At the GGA-PBE level, a film with its surfaces parallel to the (100) planes of IrSi (about 8 Å thick, with C for the outermost Si) (remark: doubtful) shows a density of electronic states g(E) within roughly 0.2 eV on either side of the Fermi level of 0.400 states/eV per atom.

According to GGA-PBE, the (100) facet of Mn2GaSi (Pmn2_1) (5.8 Å film) (remark: doubtful) has a density of electronic states g(E) within roughly 0.2 eV on either side of the Fermi level of 0.573 states/eV per atom.